Formula & Case & Theory & ⁶⁹Ga quadrupole coupling constant [MHz] & Spin-up minus spin-down electron count in the atom's Voronoi cell [electrons] \\
\hline
GaN & defect pair of Ga-site Mg and a Ga vacancy, charge -1, spin 3/2, about C1 symmetry, nucleus: Ga with 4 N at 1.89 to 1.96 Å, 1.89 Å from the atom with the most spin & PBEsol on HSE06 geometries & -13.3 & 0.001 \\